Calculated properties

HSE06 predicts that SbBO3 [Cc] has a theoretical band gap Eg of 5.3 eV. r²SCAN gives Ca2(O2)F2 [P-3m1, no. 164] a theoretical band gap Eg of 4.0 eV. r²SCAN gives Mo3AlSi5 [C2, no. 5] a theoretical band gap Eg of 0.0 eV. HSE06 predicts that rhombohedral CsPbF3 has a theoretical band gap Eg of 4.5 eV. PBEsol predicts that HfGeAs [P4/nmm, no. 129] has a theoretical band gap Eg of 0.0 eV. r²SCAN predicts that Mg2Rh5SiB2 [P4/mbm, no. 127] has a theoretical band gap Eg of 0.0 eV. HSE06 gives wurtz-stannite Cu2ZnSiS4 a theoretical band gap Eg of 2.7 eV. Experiment gives it a band gap of 3.25 eV (orthorhombic, wurtzite-derived). evGW0 predicts that zincite (ZnO) has a theoretical band gap Eg of 3.2 eV. Experiment gives it a band gap of 3.37 eV (wurtzite). DD-r2SCANH with spin-orbit coupling predicts that GaAlTe3 [Cc, no. 9] has a theoretical band gap Eg of 1.7 eV. HSE06 predicts that CsHgCl3 [P4/mbm, no. 127] has a theoretical band gap Eg of 1.4 eV. r2SCAN+U gives Li2Ni2MoO5 [P-1, no. 2] a theoretical band gap Eg of 1.7 eV. DD-RSH-CAM with spin-orbit coupling predicts that LiAl(TeO3)2 [P3m1, no. 156] has a theoretical band gap Eg of 7.0 eV. G0W0 with spin-orbit coupling predicts that LiBeP [P4/nmm, no. 129] has a theoretical band gap Eg of 2.2 eV. r²SCAN predicts that Na6Nb3SbO4(PO4)6 [P1] has a theoretical band gap Eg of 2.3 eV. HSE06 predicts that CsCoTi2O6 [P-31m, no. 162] has a theoretical band gap Eg of 4.3 eV. G0W0 with spin-orbit coupling gives AgNbCl6 [R-3, no. 148] a theoretical band gap Eg of 2.6 eV. r2SCAN+rVV10 predicts that Lu4Ni2C4N [Pmm2, no. 25] has a theoretical band gap Eg of 0.0 eV. PBEsol predicts that Sc3Al3Ge2Si [P-62m, no. 189] has a theoretical band gap Eg of 0.0 eV. HSE06 predicts that Ti3Sn4Ge2F24 [P21/c] has a theoretical band gap Eg of 4.0 eV. an optimally tuned hybrid with spin-orbit coupling predicts that CsLiCdSe2 [I-4m2, no. 119] has a theoretical band gap Eg of 3.3 eV. r2SCAN+rVV10 gives BiThTe [Cmcm, no. 63] a theoretical band gap Eg of 0.0 eV. HSE06 predicts that NaBeAlF6 [P-31c] has a theoretical band gap Eg of 10.5 eV. HSE06 gives NaSnS [P-3m1] a theoretical band gap Eg of 0.1 eV. r²SCAN predicts that BiNi3S2 [I4/mmm] has a theoretical band gap Eg of 0.0 eV.